DFT results

Formula & Space group & Method & Lowest zone-center optical phonon frequency (negative if imaginary) [cm-1] \\
\hline
Au1 H5 K2 & I4mm, no. 107 & PET-OMat-S (machine-learned potential) & 77.26 \\